GeNaNbO5 (P21/c) by r2SCAN shifted to the HSE06 gap → energy at which direct absorption first reaches 1 per micrometre 5.27 eV, calculated absorption onset energy minus bandgap 0.39 eV, energy at which direct absorption first reaches 10 per micrometre 5.58 eV, linear absorption coefficient (direct transitions, 589 nm) 0.00 per μm, ideal solar conversion efficiency of a 0.5 micron thick PV cell without phonon-assisted absorption 0.0 %